Computed values

RhAsS [P213], (110) surface, 8.1 Å film
functional: DFT (LDA)
remark: doubtful: it includes the strain energy of another functional's geometry
surface energy per unit area: 1.88 J/m2

Au$_{5}$Ta [C2/m, #12], (1 0 0)-oriented surface, film 11.9 angstroms in thickness
functional: HISS
remark: doubtful: it includes the strain energy of another functional's geometry
surface energy per unit area: 0.98 J/m2

Pd$_{2}$W [Immm, #71], (1 0 0)-oriented surface, film 5.5 angstroms in thickness
functional: PET-OMat-S (machine-learned potential)
surface energy per unit area: 2.08 J/m2

L12 titanium trialuminide [Pm$\bar{3}$m, #221], (1 1 1)-oriented surface, film 9.1 angstroms in thickness
functional: DFT-PBEsol
surface energy per unit area: 1.16 J/m2

TlTaF6 [Fm-3m], (110) surface, 10.0 Å film
functional: DFT-HSE06
surface energy per unit area: 0.10 J/m2

SnGaAu$_{4}$Sb$_{2}$ [I4/mmm, #139], (1 0 0)-oriented surface, film 11.2 angstroms in thickness
functional: DFT-HSE06
remark: doubtful: it includes the strain energy of another functional's geometry
surface energy per unit area: 0.34 J/m2

HfSc$_{5}$N$_{6}$ [C2/m, #12], (0 1 0)-oriented surface, film 14.2 angstroms in thickness
functional: DFT-HSE06
remark: doubtful: it includes the strain energy of another functional's geometry
surface energy per unit area: 2.89 J/m2

MnCa$_{5}$P$_{4}$ [Cm, #8], (0 1 0)-oriented surface, film 6.1 angstroms in thickness
functional: r2SCAN+rVV10
remark: not the ground state; doubtful: it includes the strain energy of another functional's geometry
surface energy per unit area: 1.33 J/m2

BiSnPt$_{2}$ [P$\bar{6}$m2, #187], (11$\bar{2}$0)-oriented surface, film 10.6 angstroms in thickness
functional: r2SCAN+SOC
surface energy per unit area: 0.82 J/m2

AcNaPo$_{2}$ [R$\bar{3}$m, #166], (10$\bar{1}$0)-oriented surface, film 8.3 angstroms in thickness
functional: DFT-r2SCAN
surface energy per unit area: 0.63 J/m2

CaZrO3 [R3c], (11-20) surface, 5.6 Å film
functional: MS1
remark: doubtful: it includes the strain energy of another functional's geometry
surface energy per unit area: 1.11 J/m2

NaHF$_{2}$ (sodium hydrogen fluoride) [Pnnm, #58], (0 0 1)-oriented surface, film 8.6 angstroms in thickness
functional: SCAN+rVV10
remark: doubtful: it includes the strain energy of another functional's geometry
surface energy per unit area: 0.42 J/m2

ZrHf$_{2}$SiC$_{4}$ [P3m1, #156], (11$\bar{2}$0)-oriented surface, film 5.2 angstroms in thickness
functional: r2SCAN+SOC
remark: doubtful: it includes the strain energy of another functional's geometry
surface energy per unit area: 1.93 J/m2

Cu$_{5}$Pd$_{7}$ [C2/m, #12], (1 0 0)-oriented surface, film 3.6 angstroms in thickness
functional: r2SCAN+SOC
remark: doubtful: it includes the strain energy of another functional's geometry
surface energy per unit area: 1.82 J/m2

Sn$_{2}$Ca$_{6}$O [Fm$\bar{3}$m, #225], (1 1 1)-oriented surface, film 5.6 angstroms in thickness
functional: SevenNet-l3i5+D3(BJ) (machine-learned potential)
surface energy per unit area: 0.66 J/m2

PtGe$_{2}$ (platinum digermanide) [Fm$\bar{3}$m, #225], (3 1 1)-oriented surface, film 9.0 angstroms in thickness
functional: DFT-PBEsol
surface energy per unit area: 1.04 J/m2

Nb2VMo [F-43m], (110) surface, 4.5 Å film
functional: PET-OMat-S (machine-learned potential)
surface energy per unit area: 2.11 J/m2

Pt$_{2}$TaSe$_{3}$Te$_{3}$ [Cm, #8], (0 1 0)-oriented surface, film 5.8 angstroms in thickness
functional: DFT-HSE06
remark: doubtful: it includes the strain energy of another functional's geometry
surface energy per unit area: 0.48 J/m2

BiPt$_{2}$Y$_{2}$ [P4/mbm, #127], (1 0 0)-oriented surface, film 11.8 angstroms in thickness
functional: BEEF-vdW
remark: doubtful: it includes the strain energy of another functional's geometry
surface energy per unit area: 1.14 J/m2

Ni$_{5}$Mo [P$\bar{6}$2m, #189], (10$\bar{1}$0)-oriented surface, film 11.3 angstroms in thickness
functional: DFT-HSE06
remark: doubtful: it includes the strain energy of another functional's geometry
surface energy per unit area: 2.42 J/m2

Sc$_{2}$MgO [R3m, #160], (11$\bar{2}$0)-oriented surface, film 4.8 angstroms in thickness
functional: DFT (LDA)
remark: doubtful: it includes the strain energy of another functional's geometry
surface energy per unit area: 1.37 J/m2

NiPt$_{2}$Fe [I$\bar{4}$m2, #119], (1 0 0)-oriented surface, film 3.7 angstroms in thickness
functional: EAM (force field)
surface energy per unit area: 2.69 J/m2

ordered Mg$_{0.6}$Hg$_{0.4}$Se [I$\bar{4}$m2, #119], (1 0 0)-oriented surface, film 6.4 angstroms in thickness
functional: BLYP+D3(BJ)
remark: doubtful: it includes the strain energy of another functional's geometry
surface energy per unit area: 0.69 J/m2

AlLa$_{6}$Sb$_{2}$ [P$\bar{6}$2m, #189], (10$\bar{1}$0)-oriented surface, film 14.7 angstroms in thickness
functional: HSE12
remark: doubtful: it includes the strain energy of another functional's geometry
surface energy per unit area: 0.71 J/m2

MoW$_{2}$Nb$_{2}$ [Fmm2, #42], (0 1 0)-oriented surface, film 4.5 angstroms in thickness
functional: BEEF-vdW
remark: doubtful: it includes the strain energy of another functional's geometry
surface energy per unit area: 2.83 J/m2

Sn$_{2}$Ag$_{4}$Ba$_{3}$ [C2/m, #12], (0 1 0)-oriented surface, film 4.8 angstroms in thickness
functional: DFT-r2SCAN
surface energy per unit area: 0.64 J/m2

ZrPd2Si2 [Cmc21], (010) surface, 5.6 Å film
functional: r2SCAN+D3(BJ)-ATM+SOC
remark: doubtful: it includes the strain energy of another functional's geometry
surface energy per unit area: 2.14 J/m2

Y6AuAg5 [P2/m], (001) surface, 22.8 Å film
functional: DFT-r2SCAN
surface energy per unit area: 1.11 J/m2

InZnLaCa [F$\bar{4}$3m, #216], (1 1 0)-oriented surface, film 10.7 angstroms in thickness
functional: DFT-HSE06
remark: doubtful: it includes the strain energy of another functional's geometry
surface energy per unit area: 0.79 J/m2

AgCo$_{5}$Ti$_{4}$ [P4/mmm, #123], (1 0 1)-oriented surface, film 11.7 angstroms in thickness
functional: DFT-PBEsol
surface energy per unit area: 2.54 J/m2

InPd$_{2}$Ti$_{2}$ [P4/mbm, #127], (1 0 0)-oriented surface, film 14.7 angstroms in thickness
functional: DFT-PBEsol
surface energy per unit area: 1.97 J/m2

AuLa [Pnma, #62], (0 0 1)-oriented surface, film 11.8 angstroms in thickness
functional: DFT-r2SCAN
surface energy per unit area: 1.05 J/m2